formula; symmetry; case; functional; remark; result; measured
cubic perovskite RbMnF3; Pm-3m; -; LDA+U; -; largest atomic spin magnetic moment 4.620 μ_B; -
trigonal SiGe; P-3m1; neutral antisite Ge on the Si sublattice (GeSi), calculated in a cell of 36 atoms; HSEsol; -; "computed maximum gap around the Fermi energy 0.769 eV; computed E_LUMO − E_HOMO 0.769 eV"; Si0.5Ge0.5 (alloy, amorphous): optical gap = 1.45 eV (film, hydrogenated a-Si,Ge:H, about 50 at.% Ge, glow discharge, Tauc plot)
monoclinic PdPtTe2; C2/m; (001) surface, 6.8 Å thick film; GGA-PBEsol; -; computed Eg 0.00 eV; -
rhombohedral Sc2InGaO6; R3; -; MACE-MPA-0 (machine-learned potential); -; "polycrystalline shear wave velocity 3.684 km s⁻¹; Debye temperature from elastic constants 539.1 K"; -
cubic Mg3Sc; Pm-3m; (111) surface, 10.3 Å thick film; GGA-PBEsol; -; near-Fermi-level density of states (DOS, window half-width ≈ 0.2 eV) 0.961 states/eV per atom; -
HCaOCl; P63mc; P substituting for O, 25% P; GGA-PBEsol; doubtful; "cell spin magnetic moment 0.467 μ_B; largest atomic spin magnetic moment 0.164 μ_B"; -
orthorhombic MgZnO2; Pmmn; -; GGA-PBE; -; ΔEf -2.02 eV/atom; -
orthorhombic Ga2Al3P5; Imm2; neutral antisite P on the Ga sublattice (PGa), 30-atom supercell, referenced to the pure elements; PBE+D3(BJ); doubtful: it includes the strain energy of another functional's geometry; formation energy 2.63 eV; -
Si2CGe; P3m1; As substituting for C (site 1 of 2), 1 in 8; GGA-PBEsol; -; near-Fermi-level density of states (DOS, window half-width ≈ 0.4 eV) 0.156 states/eV per atom; -
monoclinic SnSi2O6; C2; substitutional Bi impurity at the Sn site (BiSn), 1 out of 4; HSE06@PBE; -; "computed maximum gap around the Fermi energy 2.460 eV; computed E_LUMO − E_HOMO 1.468 eV; cell spin magnetic moment 1 μ_B; largest atomic spin magnetic moment 0.140 μ_B"; -
rhombohedral InAl2GaO6; R3; -; GGA-PBEsol; -; average electron effective mass 0.27 m_e; -
C54 titanium disilicide; Fddd; (001) surface, 10.6 Å thick film; PW91; -; work function 3.70 eV; TiSi2 (Fddd): work function = 4 eV (approximate mid-value of reported values)